At the r2SCAN+rVV10 level, the band of the antisymmetric C-H stretch of CH3 bonded to Si (6 modes per cell) at the reacting site after the step O-H* + SiMe3(NMe2) → O-SiMe3* + HNMe2 on hydroxylated m-ZrO<sub>2</sub>(-111) surface at a bridging OH coverage of 4.5 nm⁻² (in-plane cell area of 1.3 nm²) (remark: not checked against measurements; the product may have lower forms) shows an infrared intensity (per cell, field normal to the surface) of 22 km/mol.
According to r2SCAN+rVV10, a surface Pt atom (bonded to 9 Pt, and to Ru of the adsorbate; level with the adsorbate-free surface's top heavy atom; one of 2 alike) beside the adsorbed product of the step RuCp2 → Ru(C5H5)* + C5H5* on bare Pt(111) (coverage 0.94 per nm²) (remark: the program warned about the relaxation's electronic state; the product may have lower forms) has a shortest bond length Pt-Pt of 2.65 Å, a longest bond length Pt-Pt of 3.13 Å and a bond length Pt-Ru (to the adsorbate) of 2.48 Å.
According to ωB97M-V//r2SCAN+rVV10, the reaction C3H9Si* + H2 → C3H10Si + H* at a full inhibitor layer of (dimethylamino)trimethylsilane (bound by SiMe3(NMe2) + H* → SiC3H9* + C2H7N; 3.9 per nm²) on amorphous Ta<sub>2</sub>O<sub>5</sub> film surface with an areal OH density of 4.7/nm² (A = 1.27 nm² per cell) (remark: r2SCAN+rVV10 missed its lab check on layers' densities and losses; one patch of a glass that a learned potential made; the slab has a lower form) has an activation barrier (from the adsorbed state) of 2.48 eV, a transition-state energy (relative to the separated reactants) of 2.39 eV, a reaction energy (from the separated reactants to the adsorbed products) of 0.88 eV, a reaction energy (from the separated reactants to the separated products) of 1.59 eV, a reaction energy (from the separated reactants to the separated products, with the surface annealed) of 1.45 eV and a desorption energy of the gaseous product of 0.71 eV.
At the rev-vdW-DF2 level, Ta(N(CH<sub>3</sub>)<sub>2</sub>)4 on Al-terminated Al<sub>3</sub>Ta(110) shows a shortest bond from adsorbate Ta to surface Ta of 2.92 Å, a shortest bond from adsorbate Ta to surface Al of 3.07 Å, a shortest bond from adsorbate N to surface Al of 1.99 Å, a longest Ta-N bond length within the adsorbate of 2.35 Å and a longest C-N bond length within the adsorbate of 1.48 Å.
At the GGA-PBEsol level, an individual Mn atom on the (111) surface of Cu (adsorption only, no surface reaction) (remark: the same calculation in r2SCAN+rVV10 missed its lab check) shows a binding energy against the free atom (positive if bound) of 2.85 eV.
At the r2SCAN+rVV10 level, the reaction ZrCl4 → ZrCl3* + Cl* at a full inhibitor layer of butanethiol (bound by BuSH → C4H9S* + ½ H2; 5.6 per nm²) on clean TiN(100) surface (A = 1.78 nm² per cell) (remark: other bonds change too; the inhibitors move aside, over an unknown barrier; the reference layer relaxed to a lower form) shows a reacting Zr-Cl distance at the transition state of 3.08 Å, a reacting Zr-Ti distance at the transition state of 4.12 Å and a reacting Cl-Ti distance at the transition state of 2.42 Å.
At the rev-vdW-DF2 level, the reaction Ir(MeCp)(chd)* → Ir(cyclo[C(CH2)CHCHCHCH])(chd)* + H* on Ir(211) (chd: 1,3-cyclohexadiene) (remark: this method missed its lab check) shows an activation barrier from the adsorbed reactant of 1.42 eV and an energy of the transition state relative to the gas-phase reactant of -3.49 eV.
According to RPBE on r2SCAN geometries, Sc-site Ta (Ta<sub>Sc</sub>) in scandium trialuminide [Pm-3m] (Δμ<sub>i</sub> ≤ 0 and vacancy E<sub>f</sub> ≥ 0 as the only bounds on the rich limits, no limits from other compounds) (remark: not checked against measurements) has a solution energy (Al-rich, Ta from bulk Ta) of -0.71 eV and a solution energy (Sc-rich, Ta from bulk Ta) of 1.04 eV.
At the r2SCAN+rVV10 level, MoCl5 adsorbed on a full inhibitor layer of isopropanol (bound by iPrOH → C3H7O* + ½ H2; 4.0 per nm²), less one molecule per cell, on clean W(110) (A = 1.48 nm² per cell) (remark: not checked against measurements) shows a molecular adsorption energy (negative if bound) of -5.28 eV.
At the CCSD(T)//ωB97X-D3(BJ) level, the gas-phase dissociative ionization e⁻ + SiMe2F → SiMeF + CH3⁺ + 2 e⁻ (remark: not checked against measurements) shows a thermochemical threshold energy at 0 K of 12.11 eV.
According to HSE06 hybrid DFT, an O vacancy near the interface of amorphous SiO2 on amorphous InGaZnO4 (3.1 Å into the amorphous InGaZnO4 from interface 2, at a site bonded to 1 Ga + 1 In + 1 Zn) (remark: one site in one model; a metastable level; the glass itself may hold the carrier; this method missed its lab check) has a vertical level above valence band of amorphous InGaZnO4 (charge +1 to 0) of 3.15 eV, a relaxation energy after the vertical transition (charge +1 to 0) of 0.89 eV, a vertical level above valence band of amorphous InGaZnO4 (charge 0 to +1) of 1.19 eV, a relaxation energy after the vertical transition (charge 0 to +1) of 1.07 eV and a mass-weighted displacement ΔQ between the charge states (+1/0) of 5.1 amu^½ Å.
According to ωB97M-V/SMD//B3LYP-D4, the aqueous cleavage of the Si-O bond of Si(OSiH3)3-OH (a cluster model of SiO2) by NH3 (3 further explicit waters, etchant at 1 mol/L, associative path) (remark: this method missed its lab check) has a Gibbs energy of the reactant complex relative to the separated reactants (25 °C) of 14.8 kJ/mol, a Gibbs energy of the first transition state relative to the separated reactants (Si-N forms, 25 °C) of 54.4 kJ/mol, a Gibbs energy of the first intermediate relative to the separated reactants (adduct, 25 °C) of 44.8 kJ/mol, a Gibbs energy of the second transition state relative to the separated reactants (Si-O forms, 25 °C) of 80.6 kJ/mol, a Gibbs energy of the second intermediate relative to the separated reactants (adduct, 25 °C) of 76.3 kJ/mol and a Gibbs energy of the third transition state relative to the separated reactants (3 H transfers, 25 °C) of 102.5 kJ/mol.